First-principles data

Q: What does HSE06 give for ZnRu₃ (space group Pmmm, orthorhombic)?
A: The B0 is 273 GPa.

Q: What does PBEsol give for AlCuSr₂ (space group R3m, rhombohedral)?
A: The B0 is 21 GPa.

Q: What does PBEsol give for GeSi3 (space group P-6m2)?
A: The B0 is 88 GPa.

Task: estimate the HSE06 result for InPt₂Ba (space group R-3m, rhombohedral).
Answer: B0 62 GPa